Calculated properties

optB88-vdW//rev-vdW-DF2 gives the dissociation of adsorbed cyclo[CH(SiCl2)CHCHCHCH] into adsorbed Cp and SiCl2 on the Si-terminated (112) surface of tetragonal MoSi2 (remark: not checked against measurements; the surface itself rearranges) a reaction energy (each species adsorbed separately) of 0.57 eV.

optB88-vdW//rev-vdW-DF2 gives the reaction SiH2F* → SiHF* + H* on Ru(0001) (remark: not checked against measurements; a bond is so stretched that an adsorbate may be little more than its pieces) a reaction energy (each species adsorbed separately) of -0.17 eV.

HSE06-D3(BJ)//r2SCAN+rVV10 gives the reaction O-H* + MoCp2H2 → O-MoH(C5H5)2* + H2 (MoCp2H2 = bis(cyclopentadienyl)dihydridomolybdenum) on hydroxylated monoclinic ZrO2(-111), with 4.5 bridging OH per nm² (1.33 nm² cell) (remark: not checked against measurements) a reaction energy (from the separated reactants to the adsorbed products) of -0.88 eV, a reaction energy (from the separated reactants to the separated products) of -0.70 eV and a desorption energy of the gaseous product of 0.18 eV.

optB88-vdW//rev-vdW-DF2 gives CH3C(CH3)NCCH* → CH3C(CH2)NCCH* + H* on Co/Si-terminated CoSi(100) (remark: not checked against measurements) a reaction energy (each species adsorbed separately) of -0.03 eV.

RPBE//rev-vdW-DF2 predicts that *CH2C(O)CHC(CH2)O → *CH2C(O)CHC(CH)O + *H on CO*-precovered Rh(111), 6.0 CO* nm⁻² (A = 1.01 nm²) (remark: not checked against measurements) has a reaction energy (each species adsorbed separately) of 0.23 eV.

r2SCAN+rVV10 gives the reaction SiMe3(OMe) → SiMe3* + OMe* (SiMe3(OMe) = methoxytrimethylsilane) on OH-terminated amorphous Al2O3 (7.2 OH nm⁻²) (supercell area of 1.11 nm²) (remark: not checked against measurements; one patch of a glass that a learned potential made; the product is barely a minimum; the slab has a lower form) a reaction energy (from the separated reactants to the adsorbed products) of -0.08 eV.

optB88-vdW//rev-vdW-DF2 gives Hf(NH)Cl4* → Hf(NH)Cl3* + Cl* on Hf/N-terminated HfN(100) (remark: this method puts whole depositions too far uphill; the program warned about an electronic state) a reaction energy (each species adsorbed separately) of -0.47 eV.

ωB97M-V//r2SCAN+rVV10 predicts that the reaction HexSH → C6H13S* + H* (by S-H scission, opening one of the surface's Si-O bonds; HexSH = hexanethiol) on OH-terminated amorphous SiO2 (4.1 OH nm⁻²) (supercell area of 1.45 nm²) (remark: not checked against measurements; one patch of a glass that a learned potential made; the slab has a lower form) has a reaction energy (from the separated reactants to the adsorbed products) of -0.23 eV.